Simulation summary

Q: What does DSH+SOC give for Rb$_{2}$AgTlI$_{4}$ (space group P2/m, #10)?
A: The computed E$_{gap}$ is 4.61 eV.

Q: What does SevenNet-0 (machine-learned potential) give for Mn$_{3}$HgS$_{3}$Te (space group Pmm2, #25) (remark: not the ground state)?
A: The formation enthalpy is -0.36 eV atom⁻¹.

Task: estimate the mBEEF result for Ti$_{2}$PdSi$_{2}$ (space group Immm, #71).
Answer: formation enthalpy -0.76 eV atom⁻¹

Q: What does PET-OMat-S (machine-learned potential) give for Ru$_{5}$Pb$_{3}$ (space group Cmmm, #65)?
A: The average volume per atom is 17.5 A^3/atom.

Q: What does LDA give for CaF2-type nickel disilicide ((111) biaxial strain, ε$_{∥}$ = +3.6%, ε$_{⊥}$ = 0)?
A: The softest optical mode frequency at q = 0 (negative if unstable) is 256.6 1/cm.

Task: estimate the PBEsol result for NaBi$_{2}$TaO$_{6}$ (space group R3, #146).
Answer: low-frequency dielectric constant 27.9

Task: estimate the PET-OMat-S (machine-learned potential) result for Cd$_{2}$Si$_{2}$AsSb$_{3}$ (space group C2, #5).
Answer: formation enthalpy 0.04 eV atom⁻¹

Q: What does BEEF-vdW give for In2PSb (space group I-42d)?
A: The Voigt–Reuss–Hill shear modulus is 23.24 GPa, the Hill-averaged Young's modulus is 59.24 GPa, the second-order elastic constant C$_{11}$ is 65.22 GPa, the second-order elastic constant C$_{12}$ is 33.11 GPa, the second-order elastic constant C$_{13}$ is 33.49 GPa and the second-order elastic constant C$_{33}$ is 63.50 GPa.